DFT results

Task: estimate the r²SCAN result for Sr₂Ni₃CuAs₄ (space group P-4m2).
Answer: hyperbolic spectral bandwidth Δ(ħω) 0.00 eV and interband ε2 averaged over 800–2500 nm 31